{"compound": "CCrMoSi2Y2", "space_group": "Cm, no. 8", "method": "r2SCAN", "average volume per atom [Å³/atom]": 16.9}